Computed values

Task: estimate the r2SCAN + Boltzmann transport with a constant mean free path result for Ba2Cu3P4 in Ibam (r2SCAN structure, axes c < a < b) (remark: this method missed its lab check).
Answer: apparent carrier density from the size of the mean Hall coefficient at 295 K 0.638 ×10²² cm⁻³ and Hall mobility at 295 K per nm of mean free path 3.33 cm²/(V s)

Q: What does transition-state theory on r2SCAN+rVV10 give for the reaction H* + H* → H2(g) (recombinative desorption) at two top atoms that surface each other across a trough (Al-H and N-H) on AlN (10-10) surface, otherwise clean (1.23 nm² cell) (remark: this method missed its lab check on barriers; the products lie above the transition state)?
A: The log10 of the rate constant of crossing the barrier in s⁻¹ (1100 °C) is 9.1, the log10 of the rate constant of crossing the barrier in s⁻¹ (1350 °C) is 9.7 and the log10 of the rate constant of crossing the barrier in s⁻¹ (1600 °C) is 10.1.

Q: What does ωB97M-V/C-PCM//B3LYP-D4 give for nucleophilic attack by F⁻(aq) on the SiON model cluster Si(OSiH3)2(NH2)-NHSiH3 with rupture of the Si–N bond (3 further explicit waters, etchant at 1 mol/L, an alternative to the lowest path found, associative path) (remark: this method missed its lab check; ωB97M-V's Si-N barriers are far below those from measured etch rates)?
A: The Gibbs energy barrier at 25 °C (largest rise from the reactants or any minimum reached first) is 91.7 kJ/mol.

Q: What does RPBE-D3//r2SCAN+rVV10 give for Cl adsorbed on Si(100)-(2×1):H, one H per dimer atom (coverage 0.85 per nm²) (remark: not checked against measurements; a bond of the surface opens)?
A: The adsorption energy (negative if bound) is -1.97 eV and the adsorption energy (against half a free Cl2 molecule) is -0.68 eV.

Task: estimate the r2SCAN with semicore states result for a Zn atom (bonded to 4 O at 1.88 to 2.05 Å) in a-InGaZnO4 (low density, 4.75 g/cc) (defect-free, quenched sample 4) (remark: such values missed their lab check; a learned potential made the glass).
Answer: quadrupole coupling C_Q of ⁶⁷Zn -16.5 MHz

Q: What does transition-state theory on HSE06-D3(BJ)//r2SCAN+rVV10 give for the reaction O-H* + HfCp(NMe2)3 → O-Hf(NMe2)3* + CpH (HfCp(NMe2)3 = (cyclopentadienyl)tris(dimethylamido)hafnium) on OH- and NH-terminated β-Si3N4(0001) (6.0 OH/nm², 6.0 NH/nm²) (1.50 nm² cell, gas at 10 Pa) (remark: r2SCAN+rVV10 missed its lab check on sticking probabilities; an approximate top, which may be no true saddle; the slab has a lower form; with estimated vibrations)?
A: The log10 of the rate constant of the reaction from the adsorbed state in s⁻¹ (250 °C) is 0.6.

Q: What does r2SCAN ΔSCF on r2SCAN+rVV10 geometries give for an O atom (bonded to 2 Al and 2 Ru of the surface; one of 2 alike) of reacted O2 (split into 2 × O (on Al and Ru)) on bare (110) face of RuAl (coverage 1.00 per nm²) (remark: not checked against measurements; other products may be lower)?
A: The core-level O 1s binding-energy shift (relative to O bonded to 2 H in gaseous H2O, after adding the adsorbate-free surface's work function) is -5.44 eV, the initial-state part of the O 1s shift (relative to O bonded to 2 H in gaseous H2O, after adding the adsorbate-free surface's work function) is 0.30 eV and the final-state (screening) part of the O 1s shift (relative to O bonded to 2 H in gaseous H2O, after adding the adsorbate-free surface's work function) is -5.74 eV.

Task: estimate the HSE06 on r2SCAN+rVV10 geometries result for a Pca2_1 HfO2 (001) slab in vacuum (8 cation layers) (polar axis c, bare, faces named by its polarization as cut) (remark: not checked against measurements).
Answer: energy of the crystal that it was cut from relative to the bulk monoclinic (P21/c) phase 72.4 meV per cation

Q: What does r2SCAN + Landauer transport give for the fcc Cu(001) / Al-terminated CsCl-type RuAl(001) junction (listed from the bottom up, matched at 13:10 surface cells, strained by up to 1.7%, each crystal's close-packed rows turned from the last one's by 15°) (remark: this method missed its lab check on sharp joins of pure metals; an idealized interface)?
A: The specific resistance is 1.07 fΩ m², the mean electron reflection probability (incident from the lower Cu) is 52.9 %, the mean electron reflection probability (incident from the upper RuAl) is 57.8 % and the Landauer conductance per area is 0.5170 ×10¹⁵ S/m².

Q: What does optB88-vdW//rev-vdW-DF2 give for the reaction H2O* → OH* + H* on Ir(111) precovered with 13.6 F per nm² (1.03 nm² cell) (remark: the same calculation in rev-vdW-DF2 missed its lab check on clean surfaces' barriers)?
A: The activation barrier from the adsorbed reactant is 1.96 eV, the reverse activation barrier from the separately adsorbed products is 0.59 eV and the energy of the transition state less that on the clean surface, both relative to the gas is -0.33 eV.

Q: What does transition-state theory on r2SCAN+rVV10 give for a single Cu adatom on Mo(110) with Ag in a quarter of its top layer (remark: not checked against measurements; the added element's arrangement is assumed; the prefactor is assumed, and may be tenfold off)?
A: The rate per path of exchange with a surface atom (25 °C) is 2700 s⁻¹, the rate per path of exchange with a surface atom (100 °C) is 170000 s⁻¹, the rate per path of exchange with a surface atom (250 °C) is 1.8e+07 s⁻¹ and the rate per path of exchange with a surface atom (400 °C) is 2.5e+08 s⁻¹.

Q: What does PBEsol give for an In2S3 monolayer (α-In2Se3 prototype) (at -2% biaxial strain, in a form with sixfold metals and the middle anion centred (AbCaB), on the polar form's lattice) (remark: not checked against measurements)?
A: The energy relative to the polar form is -60.66 meV per 5-atom cell.

Task: estimate the rev-vdW-DF2 result for L12 ZnPt3 in Pm-3m.
Answer: shortest Pt-Pt distance 2.766 Å and shortest Pt-Zn distance 2.766 Å

Task: estimate the HSE06 on r2SCAN geometries result for an O atom (neighbours Ga at 1.87 Å (which has 4 O), Ga at 1.89 Å (3 O), Zn at 2.01 Å (5 O); 3.03 Å from the defect) at an O vacancy holding one H (charge 0; as H on metal; the missing O was bonded to 1 Ga and 3 Zn; nearest metals Zn at 1.7 Å, Zn at 2.0 Å, Ga at 2.2 Å, Zn at 2.7 Å and Ga at 3.3 Å) in amorphous Ga-Zn oxide (Ga:Zn = 1:1) (remark: not checked against measurements; a learned potential made the glass; this form is never the stable one in HSE06).
Answer: isotropic ¹⁷O hyperfine coupling -101 MHz, principal ¹⁷O hyperfine value (smallest in size) -77.0 MHz, principal ¹⁷O hyperfine value (middle in size) -78.0 MHz and principal ¹⁷O hyperfine value (largest in size) -147 MHz

Task: estimate the LAK + Boltzmann transport with a constant relaxation time result for C15 HfW2 in Fd-3m (r2SCAN structure) (remark: the same calculation in r2SCAN missed its lab check on Hall coefficients for a constant mean free path; the mean Hall coefficient's sign depends on the scattering that is assumed).
Answer: ordinary weak-field Hall coefficient at 295 K (negative if electron-like) 0.690 ×10⁻¹⁰ m³/C

Task: estimate the ωB97M-V//ωB97X-D3(BJ) result for GaFI2⁺ → GaFI⁺ + I (gas phase) (remark: not checked against measurements).
Answer: dissociation energy at 0 K 0.97 eV

Task: estimate the r2SCAN-D4//ωB97X-D3(BJ) result for the gas-phase dissociation Bi(NH2) → Bi + NH2 (remark: not checked against measurements).
Answer: bond dissociation energy at 0 K 1.96 eV

Task: estimate the PBEsol on r2SCAN geometries result for Cu diffusion via vacancies in WSi2 in I4/mmm (on W's site, paired with a vacancy of W) (remark: not checked against measurements; may not be converged with the cell's size).
Answer: solute-vacancy binding energy (positive if they attract) 0.31 eV

Q: What does ωB97M-V//r2SCAN+rVV10 give for the reaction Be (adatom) + In (top layer) → Be (top layer) + In (adatom) (an adatom's exchange into the top layer) on clean InAs(110) (1.57 nm² cell) (remark: not checked against measurements)?
A: The reaction energy is -1.23 eV.

Q: What does HSE06 on r2SCAN geometries (VASP) give for N substituting for Sb at an intrinsic stacking fault (ISF) on (111) in InSb in F-43m (charge 0) (remark: not checked against measurements; the reference site may not be converged)?
A: The segregation energy (on the site nearest the fault plane, negative if bound) is 0.004 eV.

Q: What does LDA give for wurtzite ZnO containing 16.7 at.% beryllium relative to total cations (stress-free, one quasi-random Zn40Be8O48 cell, uniform polarization reversal through the layered hexagonal structure) (remark: the same calculation in r2SCAN+rVV10 missed its lab check; real films switch at far lower fields)?
A: The intrinsic coercive field from the path's steepest slope (forward) is 25.7 MV/cm and the intrinsic coercive field from the path's steepest slope (backward) is 25.9 MV/cm.

Q: What does r2SCAN give for a free-standing 2.24 nm thick (110) film of W in Im-3m (10 atomic layers, 300 K, current along [1-1-1]) (remark: not checked against measurements)?
A: The ballistic conductance per width is 27.6 G₀/nm, the ballistic conductance per cross-sectional area is 0.953 ×10¹⁵ S/m², the ratio to the bulk's ballistic conductance per area is 1.14 and the ratio to the bulk's conductivity (at the same constant relaxation time) is 0.949.

Q: What does scalar-relativistic r2SCAN give for a free pair of neutral nickel and tellurium atoms (lowest electronic state found, positive if the Te end is positive)?
A: The dipole moment (0.3 Å apart) is -1.57 D, the dipole moment (0.35 Å apart) is 1.49 D, the dipole moment (0.4 Å apart) is 0.86 D, the dipole moment (0.45 Å apart) is -1.07 D, the dipole moment (0.5 Å apart) is -0.93 D and the dipole moment (0.6 Å apart) is -1.60 D.

Q: What does r2SCAN+rVV10 give for wurtzite GaN co-doped with Ca (8.33% of cation sites) and Ti (8.33% of cation sites) (stress-free, one quasi-random Ga40Ca4Ti4N48 cell) (remark: not checked against measurements)?
A: The electromechanical coupling kt² is 3.6 %.